DFT results

Cu substituting for Mg in MgB2TiO6 (space group R-3) (25% Cu) was studied in revPBE, where its net spin moment of the cell equals 1 μB and its largest spin moment on one atom equals 0.628 μB.

Within GGA-PBE, Mn substituting for Fe (site 2 of 2) in SrFe2P4O14 (space group P-1) (1 in 4) (remark: not the ground state) is found to have a net spin moment of the cell of 19 μB and a largest spin moment on one atom of 3.816 μB.

Within r²SCAN, In substituting for Ca in SrCa2F6 (space group I4/mmm) (10% In) is found to have a net spin moment of the cell of 1 μB and a largest spin moment on one atom of 0.288 μB.

In replacing Pb (In_Pb) in rhombohedral Pb1 Se2 Sn1 (space group R-3m) (1 out of 7) was studied in HSE03 (remark: doubtful), where its net spin moment of the cell equals 0.008 μB and its largest spin moment on one atom equals 0.000 μB.

Cl substituting for S in Li2S (space group Immm) (under +3.6% of biaxial strain in the (110) plane, 1 in 16) was studied in GGA-PBEsol (remark: doubtful), where its net spin moment of the cell equals 0.051 μB and its largest spin moment on one atom equals 0.000 μB.

A neutral Si vacancy (4-fold site) in GeSi5N8 (space group R-3m) (28-atom cell) was studied in GGA-PBE, where its net spin moment of the cell equals 0.088 μB and its largest spin moment on one atom equals 0.034 μB.

Be substituting for Al (site 4 of 5) in Ga3Al5As4Sb4 (space group P3m1) (20% Be) was studied in GGA-PBEsol (remark: doubtful), where its net spin moment of the cell equals 0.149 μB and its largest spin moment on one atom equals 0.018 μB.

Within GGA-PBEsol, Al replacing Si (Al_Si) (site 2 of 2) in coesite (silicon(IV) oxide) (1 out of 8) is found to have a net spin moment of the cell of 1 μB and a largest spin moment on one atom of 0.175 μB.

Ge replacing Ga (Ge_Ga) in rhombohedral Cr1 Ga1 O3 (space group R3c) (25% Ge doping) was studied in LDA, where its net spin moment of the cell equals 12.95 μB and its largest spin moment on one atom equals 3.332 μB.

P replacing O (P_O) in tetragonal bismuth oxysulphide (space group I4/mmm) (1 out of 10) was studied in r²SCAN+D3(BJ) (remark: doubtful: the moment doesn't fit the electron count, so bands are partly filled on this k-mesh), where its net spin moment of the cell equals 0.814 μB and its largest spin moment on one atom equals 0.145 μB.

Within GGA-PBE, vanadium replacing Sn in trigonal Pt1 S2 Se2 Sn1 (space group P3m1) (1 out of 4) (remark: doubtful: the moment doesn't fit the electron count, so bands are partly filled on this k-mesh) is found to have a net spin moment of the cell of 0.664 μB and a largest spin moment on one atom of 0.888 μB.

A neutral O-site vacancy (v_O) (site 2 of 3) in monoclinic zinc metavanadate (space group C2) (supercell of 36 atoms) was studied in GGA-PBE, where its net spin moment of the cell equals 2 μB.

F replacing O (F_O) (site 2 of 3) in orthorhombic ditantalum pentoxide (space group Cmmm) (20% F doping) was studied in SCAN, where its net spin moment of the cell equals 0.920 μB and its largest spin moment on one atom equals 0.583 μB.

Within GGA-PBE, Pb substituting for Li in ilmenite-type LiNbO3 (space group R-3) (1 in 8) is found to have a net spin moment of the cell of 1 μB and a largest spin moment on one atom of 0.340 μB.

W replacing Ta (W_Ta) in rhombohedral Li2 Nb1 O6 Ta1 (space group R3) (1 out of 4) was studied in PBE0 (remark: doubtful), where its net spin moment of the cell equals 0.500 μB and its largest spin moment on one atom equals 0.271 μB.

Within r²SCAN+D3(BJ)-ATM, a neutral Hg-site vacancy (V_Hg) (site 3 of 3) in hexagonal mercury(II) sulfide (space group P6_3mc) (supercell of 36 atoms) (remark: doubtful: the moment doesn't fit the electron count, so bands are partly filled on this k-mesh) is found to have a net spin moment of the cell of 0.888 μB and a largest spin moment on one atom of 0.076 μB.

As replacing Te (As_Te) (site 1 of 6) in a sheet of Bi1 Sb3 Te6 (1 out of 12) was studied in GGA-PBEsol (remark: doubtful), where its net spin moment of the cell equals 0.332 μB and its largest spin moment on one atom equals 0.021 μB.

Within GGA-PBE, P replacing Se (P_Se) (next to 4 Hg) in trigonal Hg1 S2 Se1 Zn2 (space group P3m1) (1 out of 6) (remark: doubtful: the moment doesn't fit the electron count, so bands are partly filled on this k-mesh) is found to have a net spin moment of the cell of 0.556 μB and a largest spin moment on one atom of 0.068 μB.

A neutral Si-site vacancy (V_Si) (site 5 of 5) in trigonal C6 Si5 Sn1 (space group P3m1) (supercell of 36 atoms) was studied in SCAN (remark: doubtful: the moment doesn't fit the electron count, so bands are partly filled on this k-mesh), where its net spin moment of the cell equals 3.54 μB and its largest spin moment on one atom equals 0.441 μB.

As replacing O (As_O) (5-fold site) in tetragonal BST 50/50 (space group I4mm) (16.7% As doping) was studied in GGA-PBE (remark: doubtful: the moment doesn't fit the electron count, so bands are partly filled on this k-mesh), where its net spin moment of the cell equals 0.895 μB and its largest spin moment on one atom equals 0.355 μB.

Within GGA-PBE, K substituting for Ba in BaSrF4 (space group R-3m) (1 in 4) (remark: doubtful) is found to have a net spin moment of the cell of 1 μB.

Pb replacing Sc (Pb_Sc) in monoclinic O7 Sc2 Ti2 (space group C2/m) (25% Pb doping) was studied in r²SCAN+rVV10, where its net spin moment of the cell equals 1 μB and its largest spin moment on one atom equals 0.231 μB.

Within optB88-vdW, a neutral Mn vacancy in LiMn2InTe4 (space group I-42m) (32-atom cell) is found to have a net spin moment of the cell of 3 μB and a largest spin moment on one atom of 4.442 μB.

Ag replacing Mg (Ag_Mg) (site 2 of 2) in monoclinic Hg1 Mg2 Te5 Zn2 (space group Cm) (1 out of 6) was studied in GGA-PBE (remark: doubtful), where its net spin moment of the cell equals 0.003 μB and its largest spin moment on one atom equals 0.000 μB.